Task: estimate the RPBE on rescaled r2SCAN geometries result for one nitrogen atom introduced into the amorphous W$_{2}$C structure (zero-point energy omitted, average of the model structures) (remark: not checked against measurements; a most stable site has a host atom moved to another place, and a lower one may have been missed; a learned potential made the glass).
Answer: E$_{sol}$ (most stable site, per atom, vs. N$_{2}$ gas) -0.67 eV

Task: estimate the DFT-r2SCAN result for one chlorine atom introduced into the amorphous TiSi structure (single periodic cell, energetically preferred site, surrounded by Ti at 2.35, 2.39, 2.49, 2.53, 2.67 Å, static energies without ZPE) (remark: not checked against measurements; a most stable site has a host atom moved to another place, and a lower one may have been missed; a learned potential made the glass).
Answer: E$_{sol}$ (most stable site, per atom, vs. Cl$_{2}$ gas) -0.42 eV

Q: What does PBEsol on rescaled r2SCAN geometries give for one fluorine atom introduced into the amorphous Ir$_{45}$Ta$_{55}$ structure (not ZPE-corrected, lowest-energy site of one cell, surrounding Ta atoms at 2.12, 2.13, 2.15 and 2.67 Å) (remark: not checked against measurements; a learned potential made the glass)?
A: The E$_{sol}$ (most stable site, per atom, vs. F$_{2}$ gas) is -2.75 eV.

Q: What does PBEsol on rescaled r2SCAN geometries give for one carbon atom introduced into the amorphous Ta$_{4}$N structure (one supercell, lowest-energy site, neighbors Ta 2.12, Ta 2.14, Ta 2.31, Ta 2.32, Ta 2.32, Ta 2.52 Å, no zero-point energy) (remark: not checked against measurements; a learned potential made the glass)?
A: The ΔE$_{sol}$ per atom at the most stable site, referenced to diamond is -1.61 eV.